DFT results

chalcopyrite MgSiN2 in I-42d, (110) surface, 4.9 Å film
functional: HSE06@PBE
electron affinity: 2.70 eV

HfZr2TiS8 in Amm2, 2D sheet, thickness 1 layer
functional: LDA
electron affinity: 5.69 eV

hexagonal zinc monoselenide (10-10), 14.0-Å-thick slab
functional: HSE06@PBE
electron affinity: 3.89 eV
lab value: ZnSe (F-43m): electron affinity = 4.09 eV (300 K)

CdZnO2 (100) in Pmn2_1, 8.5-Å-thick slab
functional: PBEsol+D3(BJ)
electron affinity: 4.78 eV

PdPtS2, (100)-oriented film, ~9 Å thick ({101} of the parent tetragonal lattice), outermost S replaced by Se
functional: HSE06@PBE
electron affinity: 5.18 eV

wurtzite cadmium monoxide (11-20) in P6_3mc, 7.3-Å-thick slab
functional: HSE03
electron affinity: 5.00 eV

GeSiO4 in Cmmm, (010) surface, 6.1 Å film
functional: HSE06@PBE
electron affinity: 4.79 eV

hafnium(IV) sulfide (HfS2) in P6_3/mmc, 2D sheet, thickness 1 layer
functional: rVV10
electron affinity: 5.90 eV

rock-salt magnesium monoxide (001), 10.5-Å-thick slab
functional: vdW-DF-cx
electron affinity: 1.22 eV
lab value: MgO (Fm-3m): electron affinity = 1 eV

HfSiC2 (11-20) in R3m, 6.6-Å-thick slab
functional: PBEsol
electron affinity: 3.05 eV

RuPdSi2 (001) in P2_1, 4.7-Å-thick slab
functional: PBEsol
electron affinity: 4.76 eV

In5As2Sb3 in R3m, (11-20) surface, 9.0 Å film
functional: PBEsol
electron affinity: 3.95 eV

hexagonal indium mononitride (10-10), 6.1-Å-thick slab
functional: HSEsol
electron affinity: 4.50 eV
lab value: InN (P63mc): electron affinity = 5.8 eV (approximate value)

Ag2CeYSe4 (100) in C2/m, 18.5-Å-thick slab
functional: PBEsol
electron affinity: 3.77 eV

Na2Mg2SbAs (110) in Pmma, 6.7-Å-thick slab
functional: PBEsol
electron affinity: 3.65 eV

Li4NH in I41/a, (001) surface, 12.3 Å film
functional: PBE0@PBE
electron affinity: 1.02 eV

Sc4InN5 (001) in I4/m, 6.8-Å-thick slab
functional: PBEsol
electron affinity: 2.83 eV

hafnium titanate (HfTiO4) in Pc, (010) slab, 14.2-Å-thick slab
functional: PBEsol
electron affinity: 4.86 eV

Rb2Se3 (110) in Cmc2_1, 18.7-Å-thick slab
functional: PBE
electron affinity: 3.07 eV

K2ClI (11-20) in R-3m, 11.4-Å-thick slab
functional: SCAN
electron affinity: 1.12 eV

delafossite CuRhO2 in R-3m, (11-20) surface, 4.6 Å film
functional: PW91
electron affinity: 4.47 eV

kawazulite (Bi2Te2Se), 2D sheet, 3 monolayers
functional: r2SCAN
electron affinity: 4.58 eV

LiOH in P4/nmm, sheet, 1 layer
functional: r²SCAN+D4
electron affinity: 0.71 eV

hexagonal lithium zinc antimonide (10-10), 7.7-Å-thick slab
functional: PBE
electron affinity: 3.77 eV

In2GaP2As in Imm2, (010) surface, 6.1 Å film
functional: r2SCAN
electron affinity: 4.30 eV

MgZnSe2 (11-20) in P3m1, 10.4-Å-thick slab
functional: PBE
electron affinity: 3.74 eV

Al2AsSb (11-20) in R3m, 10.5-Å-thick slab
functional: optB88-vdW
electron affinity: 4.60 eV

rock-salt baria (001), 8.2-Å-thick slab
functional: HSE06@PBE
electron affinity: 1.00 eV
lab value: BaO (Fm-3m): electron affinity = 1 eV (single crystal, approximate value, optical)

zinc-blende SiGe (110), film thickness: 17.7 Å, termination: H
functional: PBEsol
electron affinity: 3.66 eV

InAlPSb (11-20) in R3m, 6.4-Å-thick slab
functional: r2SCAN
electron affinity: 4.64 eV

Rb4PtPdC4 (11-20) in P-3m1, 10.7-Å-thick slab
functional: PBEsol
electron affinity: 1.21 eV

θ-aluminum(III) oxide (100), 11.6-Å-thick slab
functional: PBE
electron affinity: 2.61 eV
lab value: Al2O3 (amorphous): electron affinity = 3 eV